SiH adsorbed on Mo(110) precovered with 14.3 Si per nm² (1.12 nm² cell) was studied in optB88-vdW//rev-vdW-DF2 (remark: the same calculation in rev-vdW-DF2 missed its lab check on clean surfaces; the surface itself rearranges), where its formation energy (against SiH4(g) and H2(g)) equals 0.02 eV and its change in adsorption energy from the clean surface (positive if weaker) equals 1.41 eV.
fluorine interstitial defect in amorphous In-Ga-Zn oxide of metal composition In:Ga:Zn = 1:1:2 (fluoride site at q = -1, bond lengths F–Zn 2.27 Å, F–In 2.29 and 2.31 Å, Fermi level at the CBM, relative to ½F₂) was studied in HISS (remark: a learned potential made the glass; not checked against measurements; one site in one model), where its formation energy (charge -1) equals -3.71 eV.
Within DD-PBE0, fluorine interstitial defect in amorphous In-Ga-Zn oxide of metal composition In:Ga:Zn = 5:1:6 (fluoride site in the -1 state, F bound to 2 Zn (2.06, 2.10 Å), EF at the CB edge, ref. ½F₂) (remark: a learned potential made the glass; not checked against measurements; one site in one model) is found to have a formation energy (charge -1) of -3.14 eV.
adsorbed CH₃N on Co/Si-terminated CoSi(100) was studied in optB88-vdW//rev-vdW-DF2 (remark: the same calculation in rev-vdW-DF2 missed its lab check), where its formation energy (against CH4(g), NH3(g) and H2(g)) equals 0.50 eV.
interstitial O in amorphous Ga-Zn oxide (Ga:Zn = 1:5) (at a site where it rests at charge 0 as a peroxide ion, with O bonded to Zn at 2.03 Å, Zn at 2.04 Å, and O bonded to Zn at 1.90 Å, Zn at 2.16 Å, Fermi level at the conduction band minimum, against ½O2) was studied in HSE06 (relaxed in HSE06) (remark: a learned potential made the glass; not checked against measurements, and a related check on crystals missed; one site in one model), where its formation energy (charge 0) equals 0.91 eV, its formation energy (charge -1) equals -0.42 eV and its formation energy (charge -2) equals -1.87 eV.
Within optB88-vdW//rev-vdW-DF2, CH3C(CH2)(CH3)N adsorbed on Mo/N-terminated β-Mo2N(001) (remark: the same calculation in rev-vdW-DF2 missed its lab check) is found to have a formation energy (against CH4(g), NH3(g) and H2(g)) of 1.70 eV.
Al(Me-amd)I adsorbed on Al/Sc-terminated Al3Sc(111) (Me-amd: N,N'-dimethylacetamidinate) was studied in RPBE//rev-vdW-DF2 (remark: the same calculation in rev-vdW-DF2 missed its lab check), where its formation energy (against Al(s), CH4(g), NH3(g), HI(g) and H2(g)) equals 2.93 eV.
N_O in amorphous In-Ga oxide (In:Ga = 3:1) (O site, original bond lengths 1.85 Å (Ga) and 2.17, 2.31, 2.32 Å (In), Fermi energy at the CBM, relative to ½N₂ and ½O₂) was studied in HISS (remark: a learned potential made the glass; not checked against measurements, and a related check on crystals missed; one site in one model), where its formation energy (charge -1) equals 3.63 eV.
interstitial Cl in amorphous Ga-Zn oxide (Ga:Zn = 2:1) (at a site where it rests at charge -1 as a chloride ion, with Cl bonded to Ga at 2.36 Å, Fermi level at the conduction band minimum, against ½Cl2) was studied in HISS (remark: a learned potential made the glass; not checked against measurements; one site in one model), where its formation energy (charge -1) equals -2.14 eV.
Within r²SCAN, an O vacancy near the SiO₂/GaN interface, polar faces of GaN (2.5 Å from the Ga-face GaN (0001) interface (interface 1) into the amorphous SiO₂, bonded to 2 Si, EF at the GaN VBM, O₂-molecule reservoir) (remark: one site in one model; not checked against measurements) is found to have a formation energy (charge +1) of 5.02 eV and a formation energy (charge 0) of 5.37 eV.
Within RPBE//rev-vdW-DF2, CH₂N(ads) on nitrogen-terminated ε-TaN(101̄1) (remark: the same calculation in rev-vdW-DF2 missed its lab check) is found to have a formation energy (against CH4(g), NH3(g) and H2(g)) of 0.64 eV.
Within optB88-vdW//rev-vdW-DF2, Si(CH₃)₂(OC(CH₃)(CHC(CH₃)(O))) adsorbed on the Ru(0001) surface (remark: the same calculation in rev-vdW-DF2 missed its lab check) is found to have a formation energy (against CH4(g), H2O(g), SiH4(g) and H2(g)) of 2.46 eV.
Within r²SCAN, Cl_i in low-density a-InGaZnO₄ (ρ = 5.53 g/cm³) (site with chloride when q = -1, Cl–In bond lengths 2.55 and 2.71 Å, n-type limit with EF at the CBM, vs. 1/2 Cl₂) (remark: a learned potential made the glass; not checked against measurements; one site in one model) is found to have a formation energy (charge -1) of -1.33 eV.
one added water molecule (whole or as two hydroxyls) in amorphous In-Ga-Zn oxide (In:Ga:Zn = 4:2:3) (mean over sites beside voids, Fermi level at the conduction band minimum, against water vapour) was studied in DD-PBE0 (remark: a learned potential made the glass; not checked against measurements, and a related check on crystals missed; without dispersion), where its formation energy (charge 0, as two hydroxyls) equals -0.91 eV and its formation energy (charge 0, as a whole molecule) equals -0.33 eV.
SiC adsorbate on Al-terminated γ-TiAl (110) was studied in rev-vdW-DF2 (remark: this method missed its lab check), where its formation energy (against CH4(g), SiH4(g) and H2(g)) equals 0.47 eV.
F_O in amorphous Ga-Zn oxide (Ga:Zn = 1:1) (at an O site with original Ga–O bond lengths of 1.88, 1.88 and 1.97 Å, EF at the CBM, referenced to ½F₂ and ½O₂) was studied in r²SCAN (remark: a learned potential made the glass; not checked against measurements; one site in one model), where its formation energy (charge +1) equals 0.27 eV and its formation energy (charge -1) equals 0.93 eV.
Within RPBE//rev-vdW-DF2, Ni–(cyclic C(CHCH₃)CHCHCHCH) fragment on the Ni(111) surface (remark: the same calculation in rev-vdW-DF2 missed its lab check) is found to have a formation energy (against Ni(s), CH4(g) and H2(g)) of 9.26 eV.
interstitial chlorine in amorphous Ga₂O₃ (site where the -1 charge state is a chloride anion, Cl coordinated to three Ga atoms at 2.36, 2.46 and 2.59 Å, EF at the conduction band edge, with respect to 1/2 Cl₂) was studied in HSE (remark: a learned potential made the glass; not checked against measurements; one site in one model), where its formation energy (charge -1) equals -1.30 eV.
CH3C(O)CC(CH2)O adsorbed on Ir(211) was studied in rev-vdW-DF2 (remark: this method missed its lab check), where its formation energy (against CH4(g), H2O(g) and H2(g)) equals 4.22 eV.
N occupying the oxygen site in amorphous 2:1:2 In-Ga-Zn oxide (at an O site with original bond lengths of 1.82 and 1.85 Å (Ga–O) and 1.98 Å (Zn–O), EF at the CBM, relative to ½N₂ and ½O₂) was studied in HSE (remark: a learned potential made the glass; not checked against measurements, and a related check on crystals missed; one site in one model), where its formation energy (charge +1) equals 5.28 eV and its formation energy (charge -1) equals 3.98 eV.
Within r²SCAN, interstitial Ag near the interface of amorphous HfO2 on amorphous In3GaZn2O8 (0.5 Å into the amorphous In3GaZn2O8 from interface 2, bonded to 4 O at charge +3, bonded to 3 O + 1 Zn at charge +1, Fermi level at the VBM of amorphous In3GaZn2O8, against fcc Ag) (remark: one site in one model; includes a wider rearrangement of the stack; not checked against measurements) is found to have a formation energy (charge +3) of -0.13 eV, a formation energy (charge +2) of -0.05 eV and a formation energy (charge +1) of 0.24 eV.
CF₂ adsorbed on the Rh (111) facet was studied in RPBE//rev-vdW-DF2 (remark: the same calculation in rev-vdW-DF2 missed its lab check), where its formation energy (against HF(g), CH4(g) and H2(g)) equals 2.63 eV.
Within HSE, interstitial fluorine in amorphous indium zinc oxide (In:Zn = 1:2) (site of a threefold-coordinated fluoride anion at charge -1, F–Zn distances of 1.88, 2.26 and 2.30 Å, Fermi energy at the conduction band edge, with respect to ½F₂) (remark: a learned potential made the glass; not checked against measurements; one site in one model) is found to have a formation energy (charge -1) of -2.55 eV.
the Si-terminated TiSi(210) slab (bulk axes b < c < a) with adsorbed cyclic CH₂CH₂CH₂CHCHCH was studied in optB88-vdW//rev-vdW-DF2 (remark: the same calculation in rev-vdW-DF2 missed its lab check), where its formation energy (against CH4(g) and H2(g)) equals 4.81 eV.